Calculations on LiAgSn2Te3 in R3m (gap: HSE06, wavelength: 589, thickness: 500) with r2SCAN with independent particles and HSE06's gap yield an ε∞ (IPA) of 19.66.
With r2SCAN+rVV10 with independent particles and HSE06's gap, we obtain for Be4SbI5 in Pmm2 an ε∞ (IPA) of 5.25, a spread in the absorption edge across light polarizations of 0.43 eV, a photovoltaic efficiency limit for an absorber thickness of 500 nm of 0.8 % and an optical absorption coefficient α at 589 nm of 0.00 per μm.
With r2SCAN+rVV10 with independent particles and HSE06's gap, we obtain for double perovskite Cs2NaScCl6 in Fm-3m an ε∞ (IPA) of 2.93, an Abbe's number of 39.3, a spread in the absorption edge across light polarizations of 0.00 eV and an optical absorption coefficient α at 589 nm of 0.00 per μm.
Calculations on Sr2FeH6 in Fm-3m with r2SCAN with independent particles and r2SCAN's gap yield an ε∞ (IPA) of 4.28 and a spread in the absorption edge across light polarizations of 0.00 eV.
With r2SCAN+rVV10 with independent particles and HSE06's gap, we obtain for Cs2Si2Se5 in C2/c an ε∞ (IPA) of 4.59, an Abbe's number of 14.2, a spread in the absorption edge across light polarizations of 0.04 eV, a photovoltaic efficiency limit for an absorber thickness of 500 nm of 2.4 % and an optical absorption coefficient α at 589 nm of 0.00 per μm.
With r2SCAN with independent particles and HSE06's gap, we obtain for double perovskite Ba2MgMoO6 an ε∞ (IPA) of 4.82, an Abbe's number of 17.0, a spread in the absorption edge across light polarizations of 0.00 eV, a photovoltaic efficiency limit for an absorber thickness of 500 nm of 0.5 % and an optical absorption coefficient α at 589 nm of 0.00 per μm.
Calculations on Ta2Ni3S8 in Pbam with an independent-particle absorption spectrum (r2SCAN, shifted to HSE06's gap) yield an ε∞ (IPA) of 12.38, an IPA birefringence Δn(0) in the static limit of 0.205, a static refractive index in the independent-particle approximation of 3.52, a spread in the absorption edge across light polarizations of 0.13 eV and a computed blueshift of the optical absorption onset from the electronic band gap of 0.16 eV.
Calculations on CsMoAsO6 in Pnma with r2SCAN with independent particles and HSE06's gap yield an ε∞ (IPA) of 4.79, an Abbe's number of 14.0, a spread in the absorption edge across light polarizations of 0.15 eV, a photovoltaic efficiency limit for an absorber thickness of 500 nm of 1.2 % and an optical absorption coefficient α at 589 nm of 0.00 per μm.